Computed values

1. bare (0001) face of cobalt, reaction MoCl5 → MoCl4* + Cl* at a full inhibitor layer of aniline (bound by aniline → C6H6N* + ½ H2; 2.0 per nm²), less one molecule per cell,, 1.47 nm² cell: r²SCAN+rVV10 (remark: not checked against measurements; an unconfirmed saddle) transition-state energy (relative to the separated reactants) -4.80 eV, activation barrier (from the adsorbed state) 0.30 eV
2. InP (space group F-43m), in shear on (001) along [110], other stresses relaxed: r²SCAN volume change (at 21% shear strain) -0.6 %, volume change (at 24.5% shear strain) -0.8 %, volume change (at 28% shear strain) -1.0 %, volume change (at 31.5% shear strain) -1.2 %, volume change (at 35% shear strain) -1.5 %, volume change (at 38.5% shear strain) -1.1 %